Simulation summary

1. Σ9 (221)[1-10] symmetric tilt grain boundary in diamond-cubic Ge: DFT-r2SCAN shortest Ge-Ge distance 2.41 Å